Calculated properties

monoclinic Cd3SSe2 (space group #9), As dopant on a S site, 1 in every 6 substituted; HSE06 hybrid DFT; energy of substitution 2.46 eV
triclinic CsVSSe2(100) surface (space group #2), 10.9 Å thick film; SOGGA; ionisation energy 3.83 eV
monoclinic Pb6S5Te (space group #12); r2SCAN meta-GGA; mean atomic volume 28.1 Å3/atom
B4 magnesium sulfide(11-20) surface, 18.1 Å thick film; DFT-LDA; ionisation energy 6.72 eV
hexagonal Ti4AlSiN2(11-20) surface (space group #187), 7.4 Å thick film; HSE12s; calculated bandgap 0.00 eV
tetragonal Cu2NiAsS4 (space group #121), Zn dopant on a Cu site, 1 in every 8 substituted; DFT (PBEsol); energy of substitution -0.54 eV
monoclinic BaCaNi (space group #11); DFT (PBEsol); Voigt–Reuss–Hill shear modulus 7.44 GPa; polycrystalline Young's modulus (Hill) 19.61 GPa; isotropic Poisson ratio (VRH) 0.318; longitudinal sound velocity vl (polycrystalline) 2.651 km/s; vt (polycrystal) 1.370 km/s; Debye temperature from elastic constants 142.4 K
Sr3IrO6 (space group C2/m); r2SCAN meta-GGA; max. atomic spin moment ms 1.665 Bohr magnetons
trigonal HgGeSe(11-20) surface (space group #156), 7.9 Å thick film; DFT (PBEsol); ionisation energy 4.71 eV
triclinic CaMg11Pd (space group #2), neutral Pd antisite on the Mg site (next to 2 Ca, 9 Mg and 1 Pd), 26-atom host supercell, chemical potentials taken from the elemental phases; GAM (remark: doubtful: it includes the strain energy of another functional's geometry); energy of formation -0.79 eV
tetragonal Rh4PdAl5(110) surface (space group #123), 4.2 Å thick film; SG4; workfunction 4.79 eV
monoclinic Li2ZnGeSe4 (space group #7), Ni dopant on a Li site (site 1 of 2), 1 in every 8 substituted; DD-r2SCANH; calculated largest spacing between adjacent energy levels near the Fermi level 2.114 eV; calculated energy gap between occupied and unoccupied states 2.114 eV; M_tot per cell 1 Bohr magnetons; max. atomic spin moment ms 0.993 Bohr magnetons [experimental value: undoped Li2ZnGeSe4 (monoclinic, Pc): band gap 2.5 eV (approximate value)]
triclinic Ca3Cu8Ga3 (space group #2); rMS-RPBEl; mean density of states in a window of roughly ±0.4 eV centred on EF 0.408 states/eV per atom
monoclinic K2HfZrO6 (space group #8); DFT (PBEsol); bulk modulus B 107 GPa
tetragonal YCu4Zn2(100) surface (space group #139), 12.7 Å thick film; vdW-DF-cx; calculated bandgap 0.00 eV
rhombohedral BaPd2Al (space group #166), Pb dopant on an Al site, 1 in every 8 substituted; HSE06 hybrid DFT; mean density of states in a window of roughly ±0.4 eV centred on EF 0.430 states/eV per atom